Simulation summary

compound	theory	remark	energy of dissociation at 0 K [eV]
WF$_{5}$⁻ + Cl dissociation channel of isolated WF$_{5}$Cl⁻	ωB97M-V//ωB97X-D3(BJ)	not checked against measurements	4.33
unimolecular gas-phase decomposition of the rearranged CFI$_{3}$ monocation to CFI$_{2}$⁺ + I	ωB97M-V//ωB97X-D3(BJ)	not checked against measurements	0.22
the gas-phase dissociation Rh(MeCp)(C2H4)2⁺ → Rh(C2H4)2⁺ + MeCp	ωB97M-V//ωB97X-D3(BJ)	not checked against measurements; a ground state's spin is unsure	3.62
the gas-phase dissociation SiCpF⁺ → SiCp + F⁺	ωB97M-V//ωB97X-D3(BJ)	not checked against measurements	15.53
gas-phase dissociation Mo(NtBu)Br⁺ → MoBr + NtBu⁺ (rearranged)	ωB97M-V//ωB97X-D3(BJ)	not checked against measurements	3.18
the gas-phase dissociation Fe(CO)2⁺ → Fe(CO)⁺ + CO	ωB97M-V//ωB97X-D3(BJ)	not checked against measurements; unsure, as CCSD(T) disagrees	1.47
the gas-phase dissociation ZnMe(NSi2H6)⁻ → ZnMe + NSi2H6⁻	ωB97M-V//ωB97X-D3(BJ)	not checked against measurements	1.26
gas-phase dissociation SH(OMe)⁻ → S(OMe) + H⁻	ωB97M-V//ωB97X-D3(BJ)	not checked against measurements	2.69
cleavage of free HfFCl⁺ into HfF and Cl with the charge retained on the Cl fragment	ωB97M-V//ωB97X-D3(BJ)	not checked against measurements	10.35
the gas-phase dissociation BHEt⁺ → BH⁺ + C2H5	ωB97M-V//ωB97X-D3(BJ)	not checked against measurements	6.42
gas-phase dissociation InF3(SMe2)⁺ (in loosely held pieces) → InF3⁺ + Me2S	ωB97M-V//ωB97X-D3(BJ)	not checked against measurements	4.85
gas-phase dissociation SeMeCl⁻ → SeMe + Cl⁻	ωB97M-V//ωB97X-D3(BJ)	not checked against measurements	0.46
O⁻ + NbO dissociation channel of isolated NbO$_{2}$⁻	ωB97M-V//ωB97X-D3(BJ)	not checked against measurements; unsure, as CCSD(T) disagrees; spin-contaminated	6.66
the gas-phase dissociation ReS⁻ → Re + S⁻	ωB97M-V//ωB97X-D3(BJ)	not checked against measurements; includes a large, rough spin-orbit shift	3.63
gas-phase dissociation ZnMe(nBu)⁺ → ZnMe + nBu⁺ (rearranged)	ωB97M-V//ωB97X-D3(BJ)	not checked against measurements	1.58
the gas-phase dissociation CFClI⁺ → CClI + F⁺	ωB97M-V//ωB97X-D3(BJ)	not checked against measurements	13.89
the gas-phase dissociation TaF3⁻ → TaF2⁻ + F	ωB97M-V//ωB97X-D3(BJ)	not checked against measurements; a ground state's spin is unsure	5.88
Co(CO)(N$_{2}$)⁺ + NO dissociation channel of isolated Co(CO)(NO)(N$_{2}$)⁺	ωB97M-V//ωB97X-D3(BJ)	not checked against measurements; spin-contaminated	0.92
Co(CO)$_{2}$(NO)⁺ → CO⁺ + Co(CO)(NO) (gas phase)	ωB97M-V//ωB97X-D3(BJ)	not checked against measurements; unsure, as CCSD(T) disagrees; spin-contaminated	8.16
Ta(SH)$_{5}$⁻(g) → Ta(SH)$_{4}$(g) + SH⁻(g)	ωB97M-V//ωB97X-D3(BJ)	not checked against measurements	2.86
the gas-phase dissociation NOI⁺ → NI⁺ + O	ωB97M-V//ωB97X-D3(BJ)	not checked against measurements; spin-contaminated	6.26
the gas-phase dissociation RuCl(CO)⁺ → RuCl⁺ + CO	ωB97M-V//ωB97X-D3(BJ)	not checked against measurements	1.39
MoO(OH)$_{2}$⁻(g) → MoO(OH)(g) + OH⁻(g)	ωB97M-V//ωB97X-D3(BJ)	not checked against measurements	3.97
gas-phase dissociation SiH2(C2H4)⁻ (rearranged) → SiH2⁻ + C2H4	ωB97M-V//ωB97X-D3(BJ)	not checked against measurements; the ion is at best metastable	0.37